With hybrid DFT (HSE06), we obtain for rhombohedral NaAsF6 (R-3) a computed smallest valence-to-conduction band separation at the same k-point of 8.35 eV and a computed Eg (with SOC) of 8.29 eV.
Calculations on Y3Fe7Co2 (R-3m) with DFT (r2SCAN) yield a ρλ along the worst axis of 34.7 ×10⁻¹⁶ Ω m² and a current spin polarisation P of 31 %.
Calculations on monoclinic Ag2CuP2O7 (C2/c, #15) with r2SCAN+U yield a Weiss constant θ of -20 K.
Calculations on monoclinic BaW(PO4)2 (C2/m, #12) with r2SCAN+U yield an electron effective mass m* of 14.00 m_e.
With r2SCAN+rVV10, we obtain for K3USn2Se6 (C2/m) a convex hull distance ΔE_hull of 0.0 meV atom⁻¹, an E_coh per atom of 3.85 eV atom⁻¹, a D_calc of 4.97 g/cc and a ΔEf with SOC of -1.190 eV atom⁻¹.
With DFT (r2SCAN), we obtain for triclinic Ba8Sr2In (P-1, #2) a mean Ba Bader volume of 53.8 Å³, a mean Sr Bader volume of 68.6 Å³ and a mean In Bader volume of 74.1 Å³.
With r2SCAN shifted to the HSE06 gap, we obtain for orthorhombic Mg2SnGeN4 (Pmn2_1, #31) a computed energy difference ΔE (absorption onset minus band gap) of 0.06 eV, a lowest photon energy with direct absorption coefficient α_dir ≥ 10 μm⁻¹ of 3.86 eV, an optical absorption coefficient for vertical transitions at a wavelength of 589 nm of 0.00 per μm and an ideal solar conversion efficiency of a 0.5 micron thick PV cell without phonon-assisted absorption of 7.2 %.
With r2SCAN+rVV10, we obtain for Rb2Ag2PuSe4 (C2/m) a valence-band separation Ev1 − Ev2 within the VBM spin channel of 0.00 eV.
Calculations on orthorhombic SrEr2S4 (Pnma, #62) with DFT (r2SCAN) yield an avg. Bader charge (Sr) of 1.56 e, an avg. Bader charge (Er) of 1.98 e and an avg. Bader charge (S) of -1.38 e.
Calculations on LiCd2InS4 (Cm) with DFT (r2SCAN) yield a mean atomic volume of 24 Å3/atom.
With DFT (r2SCAN), we obtain for tetragonal Fe2RhPd (P4/mmm, #123) a mean atomic volume of 14 Å3/atom.
Calculations on Li2CaThCl8 (P-1) with r2SCAN+rVV10 yield a convex hull distance ΔE_hull of 74 meV atom⁻¹, an E_coh per atom of 4.27 eV atom⁻¹, a D_calc of 2.93 g/cc and a ΔEf with SOC of -2.415 eV atom⁻¹.
With DFT (r2SCAN), we obtain for monoclinic Y2V4Fe3C3 (C2/c, #15) a net magnetization of 0.35 T and a DOS spin polarization at EF of 37 %.
With DFT (r2SCAN), we obtain for MgPdIn4 (Cmcm) an unscreened plasma frequency of 4.92 eV, a root-mean-square Fermi velocity of 8.86 ×10⁵ m/s, a product of electrical resistivity ρ and carrier mean free path λ of 19.1 ×10⁻¹⁶ Ω m², a ħω_p,min of 4.08 eV, a maximum plasma energy ħω_p of 5.82 eV and a resistivity–mean free path product along the best axis of 14.5 ×10⁻¹⁶ Ω m².
With r2SCAN+U, we obtain for orthorhombic Pr2Cu2O5 (Pbam, #55) a 5d-projected electron count per Pr site in the occupied bands of 1.2, a DOS-weighted average of E − E_VBM over occupied Pr 5d states of -3.14 eV, a 3d-projected electron count per Cu site in the occupied bands of 9.2, a DOS-weighted average of E − E_VBM over occupied Cu 3d states of -3.61 eV, a 2p-projected electron count per O site in the occupied bands of 5.0 and a DOS-weighted average of E − E_VBM over occupied O 2p states of -2.70 eV.
Calculations on orthorhombic UO2Br (Cmcm, #63) with r2SCAN+rVV10 yield a magnitude of the spin contribution to the uranium magnetic moment in the presence of SOC of 0.79 μB.